{"formula": "Ti12Pt2Au4C9", "sg": "C2/m", "xc": "r2SCAN", "heat of formation [eV/atom]": -0.85}
{"formula": "CaGaO6ScSi", "sg": "P2_1/c", "xc": "r2SCAN", "heat of formation [eV/atom]": -3.14}
{"formula": "C3MgN2Ti4", "sg": "R-3m", "xc": "PBEsol", "heat of formation [eV/atom]": -1.11}
{"formula": "CsLaO12Si2Te2", "sg": "P-3", "xc": "PBEsol", "heat of formation [eV/atom]": -2.10}
{"formula": "GaGeTc", "sg": "Cmcm", "xc": "PBEsol", "heat of formation [eV/atom]": -0.31}
{"formula": "Ge8Si7Sn16Tc", "sg": "P-4", "xc": "r2SCAN", "heat of formation [eV/atom]": 0.18}
{"formula": "Al2Si6Ti3W", "sg": "Cm", "xc": "r2SCAN", "heat of formation [eV/atom]": -0.44}
{"formula": "BSe3W", "sg": "P-3m1", "xc": "rev-vdW-DF2", "heat of formation [eV/atom]": -0.39}
{"formula": "Ti16B31C", "sg": "P-6m2", "xc": "r2SCAN", "heat of formation [eV/atom]": -1.08}
{"formula": "PaGe", "sg": "P63/mmc", "xc": "r2SCAN", "heat of formation [eV/atom]": -0.38}
{"formula": "C3Ce2Mn2", "sg": "C2/m", "xc": "PBEsol", "heat of formation [eV/atom]": -0.30}
{"formula": "As3Cs20F8IrS16", "sg": "Cm", "xc": "r2SCAN", "heat of formation [eV/atom]": -1.58}
{"formula": "AgBiCuSbS4", "sg": "Pmn21", "xc": "r2SCAN+D4", "heat of formation [eV/atom]": -0.30}
{"formula": "ordered In0.25Ga0.75Te", "sg": "R3m", "xc": "r2SCAN+rVV10", "heat of formation [eV/atom]": -0.40}
{"formula": "AlI7Mn3", "sg": "R-3", "xc": "r2SCAN+U+rVV10", "heat of formation [eV/atom]": -0.63}
{"formula": "Ba2CdMnO4", "sg": "P3_121", "xc": "r2SCAN+U", "heat of formation [eV/atom]": -2.25}
{"formula": "HfN2Ra", "sg": "Pna2_1", "xc": "r2SCAN", "heat of formation [eV/atom]": -1.43}
{"formula": "ordered SrZnSn0.5Si0.5", "sg": "Pmmn", "xc": "r2SCAN", "heat of formation [eV/atom]": -0.56}
{"formula": "InLu2Na3P6S18", "sg": "C2", "case": "no spin", "xc": "r2SCAN+rVV10", "heat of formation [eV/atom]": -0.91}
{"formula": "BiBrCdO2", "sg": "P4mm", "xc": "r2SCAN+rVV10", "heat of formation [eV/atom]": -1.28}
{"formula": "C3Mo2SnTi2", "sg": "P6_3/mmc", "xc": "r2SCAN", "heat of formation [eV/atom]": -0.51}
{"formula": "Lu2O7Rh2", "sg": "Fd-3m", "xc": "r2SCAN", "heat of formation [eV/atom]": -2.29}
{"formula": "AgAuPt4", "sg": "Cm", "xc": "r2SCAN", "heat of formation [eV/atom]": 0.00}
{"formula": "YHfGe", "sg": "P4/nmm", "xc": "r2SCAN", "heat of formation [eV/atom]": -0.75}